Simulation summary

r²SCAN + T-matrix gives substitutional rhodium in cubic diamond (C) (in the q = +1 charge state) (remark: not checked against measurements) a ν$_{res}$, lowest resonant scattering frequency of phonons, sharp or broad, from phase shifts of 6.2 THz.
r²SCAN + T-matrix predicts that indium-site cobalt in zinc-blende InAs in F$\bar{4}$3m, No. 216 (-1 charge state with 3 unpaired e⁻) (remark: not checked against measurements; the defect's scattering is probably a little low; a charged defect's resonance can depend on the cell's size; leaves out scattering by the defect's spin or reorientation; the host's gap nearly or wholly closes in this functional) has a ν$_{res}$, lowest resonant scattering frequency of phonons, sharp or broad, from phase shifts of 1.9 THz.
r²SCAN + T-matrix predicts that germanium-site tungsten in argutite (GeO$_{2}$) (in the q = +2 charge state) (remark: not checked against measurements; the defect's scattering is probably a little low; a charged defect's resonance can depend on the cell's size) has a ν$_{res}$, lowest resonant scattering frequency of phonons, sharp or broad, from phase shifts of 1.5 THz.
HSE06 (partly with r²SCAN force constants) + T-matrix gives phosphorus-site chlorine in cubic InP in F$\bar{4}$3m, No. 216 (neutral charge state, relaxed off-site Cl, interstitial-vacancy-like configuration) (remark: not checked against measurements; rough, as an atom is too loosely held to be harmonic) a ν$_{res}$, lowest resonant scattering frequency of phonons, sharp or broad, from phase shifts of 1.1 THz.